Simulation summary

optB88-vdW//rev-vdW-DF2 run on the reaction AlCpI* → AlI* + (Cp)* on Al/Co-terminated CoAl(110) (remark: this method puts whole depositions too far uphill) finished: reaction energy E_rxn, non-interacting separate adsorbates = 0.18 eV
r2SCAN run on low-density amorphous InGaZnO4 (5.24 g/cm³), O atom (bonded to 2 Ga and 1 Zn; 2.95 Å from the defect) at an O vacancy holding one H (charge +1; as H on metal; the missing O was bonded to 2 Ga and 1 Zn; nearest metals Ga at 1.8 Å, Zn at 2.0 Å, Ga at 2.7 Å, Zn at 3.1 Å and Zn at 3.6 Å) (remark: not checked against measurements; a learned potential made the glass; without the cell's charged background, about 0.2 eV higher per unit of positive charge; with the core hole its sign may differ) finished: initial-state ΔBE(O 1s) vs. the O mean in the defect-free film = -0.09 eV, initial-state O 1s core-level shift (CLS) from the same atom's binding energy in the pristine structure = -0.08 eV